Simulation summary

[r2SCAN meta-GGA] N at the (21-31) twin boundary in hcp Ru, interstitial, 1.07 solute atoms per nm²: d_min(N-Ru) = 1.94 Å, Bader partial charge on the N solute = -0.99 e, solute-induced expansion normal to the boundary (relative to the clean boundary) = 0.06 Å